Simulation summary

Bi2Te3 (space group R-3m), 2D sheet, 1 layer by HSE06@PBE → E_vac − E_VBM 5.6 eV [experiment: Bi2Te3 (R-3m): ionisation energy = 5.3 eV (photoemission threshold)]